{"compound": "aqueous [Fe(C2H7NO)(H2O)4]²⁺ ion", "system": "octahedral, quintet, ligand bound by 1 alcohol OH and 1 amine N, protonated at coordinated alcohol O; ligand, in any protonation state: ethanolamine", "method": "ωB97M-V/SMD//B3LYP-D4 with 12 explicit outer waters", "net intrinsic atomic orbital charge of the outer-sphere water molecules [e]": 0.52}
{"compound": "[Zn(C5H7O2)(H2O)4]⁺(aq)", "system": "octahedral, singlet, ligand bound by 2 carbonyl O; ligand, in any protonation state: acetylacetonate", "method": "ωB97M-V/SMD//B3LYP-D4 with 12 explicit outer waters", "net intrinsic atomic orbital charge of the outer-sphere water molecules [e]": 0.23}
{"compound": "aqueous [MoCl3(OH)(H2O)2]⁻", "system": "octahedral, quartet", "method": "ωB97M-V/SMD//B3LYP-D4 with 12 explicit outer waters", "net intrinsic atomic orbital charge of the outer-sphere water molecules [e]": -0.06}
{"compound": "aqueous [Sc(NO3)(H2O)5]²⁺ ion", "system": "pentagonal bipyramidal, singlet, ligand bound by 2 O; ligand, in any protonation state: nitrate", "method": "ωB97M-V/SMD//B3LYP-D4 with 12 explicit outer waters", "remark": "a species may have a lower form", "net intrinsic atomic orbital charge of the outer-sphere water molecules [e]": 0.79}
{"compound": "[Ni(H3SiO4)(H2O)5]⁺(aq)", "system": "octahedral, triplet, ligand bound by 1 O, protonated at O ×3; ligand, in any protonation state: silicate", "method": "ωB97M-V/SMD//B3LYP-D4 with 12 explicit outer waters", "net intrinsic atomic orbital charge of the outer-sphere water molecules [e]": 0.38}
{"compound": "[Au(C2H7NO)(H2O)]⁺(aq)", "system": "linear, singlet, ligand bound by 1 amine N, protonated at alcohol O; ligand, in any protonation state: ethanolamine", "method": "ωB97M-V/SMD//B3LYP-D4 with 12 explicit outer waters", "net intrinsic atomic orbital charge of the outer-sphere water molecules [e]": 0.19}
{"compound": "aqueous species Ga(NH3)(H2O)5³⁺", "system": "octahedrally coordinated, singlet spin state", "method": "ωB97M-V/SMD//B3LYP-D4 with 12 explicit outer waters", "net intrinsic atomic orbital charge of the outer-sphere water molecules [e]": 0.87}
{"compound": "[ZrF2(OH)3(H2O)]⁻(aq)", "system": "octahedrally coordinated, singlet spin state", "method": "ωB97M-V/SMD//B3LYP-D4 with 12 explicit outer waters", "net intrinsic atomic orbital charge of the outer-sphere water molecules [e]": -0.28}